- Si(110) with an overlayer of SiO₂, Si atom (bonded to 3 O at 1.63 to 1.64 Å and 1 Si at 2.38 Å; 1.4 Å from the defect's centre; 5.4 Å into the amorphous SiO2 from the interface) at an O vacancy (charge 0; 4.7 Å into the amorphous SiO2 from the interface) in a stack: DFT-HSE06 (remark: one small model of the interface) Si IAO charge (ground state) 1.37 e
- nitrided SiO₂/4H-SiC(112̄0), Si atom (bonded to 3 O at 1.61 to 1.65 Å and 1 C at 1.91 Å; 0.7 Å into the amorphous SiO2 from the interface) in a stack: DFT-HSE06 (remark: one small model of the interface) Si IAO charge (ground state) 1.65 e